YPt2In (P63/mmc) | r²SCAN | Y root mean square displacement (1D RMSD) at 298 K 0.080 angstrom | Pt root mean square displacement (1D RMSD) at 298 K 0.084 angstrom | In root mean square displacement (1D RMSD) at 298 K 0.087 angstrom
cubic TiMnCoGe (F-43m) | r²SCAN | Ti root mean square displacement (1D RMSD) at 298 K 0.056 angstrom | Mn root mean square displacement (1D RMSD) at 298 K 0.054 angstrom | Co root mean square displacement (1D RMSD) at 298 K 0.058 angstrom | Ge root mean square displacement (1D RMSD) at 298 K 0.058 angstrom